Simulation summary

When Bi2Ti4O11 in C2/m is calculated with r²SCAN, the average QTAIM atomic volume of Bi is 18.8 Å³, the average QTAIM atomic volume of Ti is 6.9 Å³ and the average QTAIM atomic volume of O is 12.9 Å³.